Cd5Zn3Se8 [Cm], neutral Zn interstitial, 32-atom cell, from the pure elements by DFT (PBEsol) → formation energy 1.68 eV
Sc4SiSe3 [I4/mmm], neutral silicon vacancy, 32-atom cell, from the pure elements by MS-PBEl (remark: doubtful: it includes the strain energy of another functional's geometry) → formation energy 2.31 eV
ZrTi3C2 [P-3m1], neutral zirconium vacancy, 36-atom cell, from the pure elements by r2SCAN+D3(BJ)-ATM → formation energy 5.05 eV
Ta10Nb3 [P-1], neutral tantalum vacancy (next to 8 Ta), 26-atom cell, Ta-rich by r2SCAN+SOC (remark: doubtful: it includes the strain energy of another functional's geometry) → formation energy 3.05 eV
Ta4Nb3W [P4/mmm], neutral tungsten vacancy, 32-atom cell, from the pure elements by DFT (PBEsol) → formation energy 3.06 eV
BiSeBr, neutral Bi-on-Br antisite in a sheet, 36-atom cell, from the pure elements by MACE-MPA-0 (machine-learned potential) → formation energy 1.89 eV
trigonal K2SiH6, neutral silicon vacancy, 54-atom cell, from the pure elements by DFT (r2SCAN) → formation energy 2.13 eV
Hg2Zn2Se3Te [R3m], neutral zinc vacancy (site 2 of 2), 32-atom cell, from the pure elements by vdW-DF2 (remark: doubtful: it includes the strain energy of another functional's geometry) → formation energy 1.38 eV
Ba2La2ZnW2O12 [R-3], neutral lanthanum vacancy, 38-atom cell, from the pure elements by DFT (r2SCAN) → formation energy 13.87 eV
Pt3Te8 [R-3], neutral hydrogen in an interstitial position, 33-atom cell, Te-rich by SevenNet-0 (machine-learned potential) (remark: doubtful: it relaxed to a cell whose proportions differ from the given one's by over 8%) → formation energy 0.97 eV
Rb2K2OBr2 [I4/mmm], neutral oxygen vacancy, 35-atom cell, from the pure elements by hybrid DFT (HSE06) (remark: doubtful: it includes the strain energy of another functional's geometry) → formation energy 4.48 eV
Cs2ZrSe3 [Cmcm], neutral oxygen in an interstitial position, 24-atom cell, from the pure elements by DFT (r2SCAN) → formation energy -1.22 eV
spinel Co2GeO4, neutral cobalt-on-germanium antisite, 28-atom cell, from the pure elements by DFT (r2SCAN) (remark: doubtful: the run may have ended in a false, metastable or unconverged electronic or spin state) → formation energy 1.39 eV
HfZr4Se7Te3 [P3m1], neutral Zr vacancy (site 4 of 4), 45-atom cell, from the pure elements by r2SCAN+D3(BJ) → formation energy 8.21 eV
Pt6Ga8Si [R-3], neutral gallium vacancy (11-fold site), 30-atom cell, from the pure elements by DFT (PBEsol) → formation energy 1.17 eV
HfV3Ga2N2 [P3m1], neutral gallium vacancy (next to 6 Ga, 3 Hf and 3 V), 32-atom cell, from the pure elements by r2SCAN-L (remark: doubtful: it includes the strain energy of another functional's geometry) → formation energy 2.36 eV
NaLaNiWO6 [P21/m], neutral oxygen vacancy (site 2 of 4), 40-atom cell, from the pure elements by DFT (r2SCAN) (remark: doubtful: it includes the strain energy of another functional's geometry) → formation energy 5.44 eV
SiP2O7 [P21/c], neutral oxygen vacancy (site 3 of 4), 40-atom cell, from the pure elements by DFT (PBEsol) → formation energy 4.48 eV
TiV3O8 [Pm], neutral O vacancy (site 4 of 8), 24-atom cell, from the pure elements by hybrid DFT (HSE06) (remark: doubtful: it includes the strain energy of another functional's geometry) → formation energy 4.55 eV
Nb3Cu [P4/nmm], neutral Nb vacancy (next to 1 Cu and 13 Nb), 32-atom cell, Cu-rich by PET-OMat-S (machine-learned potential) → formation energy 2.76 eV
V3W3N4 [P4mm], neutral N vacancy (site 3 of 4), 40-atom cell, from the pure elements by DFT (r2SCAN) → formation energy 0.63 eV
MnPt3O8, neutral O vacancy (next to 3 Pt) in a sheet, 36-atom cell, from the pure elements by DFT (r2SCAN) (remark: not the ground state) → formation energy 2.05 eV
Ta7Nb9 [Pm-3m], neutral niobium vacancy (next to 1 Nb and 7 Ta), 32-atom cell, Nb-rich by PET-OMAD-S (machine-learned potential) → formation energy 2.82 eV
Ba2Zn4Ga3Si [P-4m2], neutral gallium vacancy (5-fold site), 30-atom cell, from the pure elements by hybrid DFT (HSE06) (remark: doubtful: it includes the strain energy of another functional's geometry) → formation energy 1.43 eV
Ti2Pt2Se7Te [Pm], neutral platinum-on-titanium antisite (site 2 of 2), 24-atom cell, from the pure elements by r2SCAN+rVV10 → formation energy 3.11 eV
TaW2Mo [Imm2], neutral Ta vacancy, 36-atom cell, from the pure elements by hybrid DFT (HSE06) (remark: doubtful: it includes the strain energy of another functional's geometry) → formation energy 5.53 eV
HfTiMn4 [F-43m], neutral hafnium-on-titanium antisite, 24-atom cell, from the pure elements by DFT (PBEsol) → formation energy 0.09 eV
VZn2Ga [P4/mmm], neutral Zn-on-Ga antisite, 32-atom cell, from the pure elements by PET-OMat-S (machine-learned potential) → formation energy 0.17 eV
BeZnTe2 [Cm], neutral tellurium vacancy (site 1 of 4), 32-atom cell, from the pure elements by TM (remark: doubtful: it includes the strain energy of another functional's geometry) → formation energy 3.45 eV
EuAgP [P63/mmc], neutral europium vacancy, 24-atom cell, from the pure elements by DFT (r2SCAN) → formation energy 3.09 eV
AgSbTe2 [P-3m1], neutral silver vacancy (site 1 of 2), 36-atom cell, from the pure elements by r2SCAN+SOC (remark: doubtful: it includes the strain energy of another functional's geometry) → formation energy 0.45 eV
In3Ga2N5 [R3m], neutral In vacancy (site 1 of 3), 30-atom cell, from the pure elements by DFT (PBEsol) → formation energy 6.21 eV